Calculated properties

compound	case	theory	remark	result
amorphous phase of In2O3	one H2O molecule	PBE0-D3(BJ) on r2SCAN+rVV10 geometries	not checked against measurements; a learned potential made the glass; for the intact gas, which may also react with the glass; in some cells the energy may include a settling of the glass, or a lower site may be missing	E(host + gas) − E(host) − E(free gas) at the most stable site (median of 5 cells) -0.26 eV
amorphous Ga2O3	one Ar atom	rev-vdW-DF2 on r2SCAN+rVV10 geometries	not checked against measurements; a learned potential made the glass	E(host + gas) − E(host) − E(free gas) at the most stable site (median of 5 cells) 0.94 eV
amorphous phase of InGaZnO4	one N2 molecule	rev-vdW-DF2 on r2SCAN+rVV10 geometries	not checked against measurements; a learned potential made the glass	E(host + gas) − E(host) − E(free gas) at the most stable site (median of 5 cells) 1.33 eV
amorphous phase of CaMgSi2O6	one Ar atom	r2SCAN+rVV10	not checked against measurements; a learned potential made the glass	E(host + gas) − E(host) − E(free gas) at the most stable site (median of 5 cells) 0.65 eV; energy of solution from the free gas into the most stable site, zero-point energy included (negative if bound, median of 5 simulation cells) 0.68 eV
amorphous phase of La2O3	one He atom	r2SCAN+rVV10	not checked against measurements; a learned potential made the glass; in some cells counted from a lower form of the glass, or a structure isn't fully relaxed	E(host + gas) − E(host) − E(free gas) at the most stable site (median of 5 cells) 0.12 eV; energy of solution from the free gas into the most stable site, zero-point energy included (negative if bound, median of 5 simulation cells) 0.16 eV
amorphous phase of As2Se3	one H2O molecule	r2SCAN+rVV10	not checked against measurements; a learned potential made the glass	E(host + gas) − E(host) − E(free gas) at the most stable site (median of 5 cells) -0.60 eV; energy of solution from the free gas into the most stable site, zero-point energy included (negative if bound, median of 5 simulation cells) -0.53 eV
amorphous GeO2	one Ar atom	rev-vdW-DF2 on r2SCAN+rVV10 geometries	not checked against measurements; a learned potential made the glass	E(host + gas) − E(host) − E(free gas) at the most stable site (median of 5 cells) -0.21 eV
amorphous phase of LaAlO3	one H2O molecule	rev-vdW-DF2 on r2SCAN+rVV10 geometries	not checked against measurements; a learned potential made the glass; for the intact gas, which may also react with the glass; in some cells a lower site may be missing, or a structure isn't fully relaxed	E(host + gas) − E(host) − E(free gas) at the most stable site (median of 5 cells) -0.88 eV
silicon-rich amorphous SiN:H network in which H makes up 13% of the atoms (Si52N56H16 cell)	one NH3 molecule	PBE0-D3(BJ) on r2SCAN+rVV10 geometries	not checked against measurements; the glass is a bond-switching model; for the intact gas, which may also react with the glass	E(host + gas) − E(host) − E(free gas) at the most stable site (median of 5 cells) -0.65 eV
ordinary-density a-SiO2 constructed with a bond-switching algorithm	one HCl molecule	r2SCAN on r2SCAN+rVV10 geometries	not checked against measurements; the glass is a bond-switching model	E(host + gas) − E(host) − E(free gas) at the most stable site (median of 5 cells) -0.20 eV
amorphous Si40O70 (SiOₓ, x = 1.75)	one N2 molecule	rev-vdW-DF2 on r2SCAN+rVV10 geometries	not checked against measurements; the glass is a bond-switching model	E(host + gas) − E(host) − E(free gas) at the most stable site (median of 5 cells) -0.28 eV
amorphous phase of Al2O3	one triplet O2 molecule	r2SCAN on r2SCAN+rVV10 geometries	not checked against measurements; a learned potential made the glass; the search can miss sites where the gas takes an electron or reacts	E(host + gas) − E(host) − E(free gas) at the most stable site (median of 5 cells) 0.75 eV